Formula & System & Functional & Remark & Result \\
\hline
gas-phase reaction ScCl2(OMe) → ScCl2 + OMe & - & a collision-limit estimate on ωB97M(2)//PBE0-D3(BJ) & not checked against measurements & upper limit of log10 k∞ (k∞ in s⁻¹) at 200 °C -36.1; upper limit of log10 k∞ (k∞ in s⁻¹) at 300 °C -26.6; upper limit of log10 k∞ (k∞ in s⁻¹) at 400 °C -19.9 \\
Fe diffusion along the coincidence interface of Cu(111) with β-Si3N4(0001) & 9:1 surface unit cells, twist angle 0°, in-plane strain in Si3N4 of -0.3% and -0.3% & r2SCAN & this method missed its lab check; an idealized interface & E_m(Fe_Cu–V_Cu) along [-101] 1.34 eV; E_m(Fe_Cu–V_Cu) along [1-21] 1.34 eV \\
OH/H-terminated AlN(10-10) (one OH on each surface Al, one H on each surface N) & band of the Al-O stretch of OH bonded to Al (2 modes per cell) at the reacting site after the step O-H* + MoO2Cl2 → O-MoO2Cl* + HCl, cell area 0.9 nm² & PBEsol & the product may have lower forms & average length of the bonds undergoing the stretching vibration 1.745 angstrom \\
indium zinc oxide (amorphous, 5 In per 1 Zn) & In atom (bonded to 5 O; 2.83 Å from the defect) at an O vacancy holding one H (charge +1; as H on metal; the missing O was bonded to 3 In; nearest metals In at 1.9 Å, In at 2.0 Å, In at 2.1 Å, Zn at 3.5 Å and In at 3.5 Å) & r2SCAN & not checked against measurements; a learned potential made the glass; without the cell's charged background, about 0.2 eV higher per unit of positive charge; with the core hole its sign may differ & initial-state contribution to the In 1s binding energy shift from the average over In atoms in the defect-free film 0.23 eV; defect-induced initial-state shift in the In 1s binding energy of the same atom -0.03 eV \\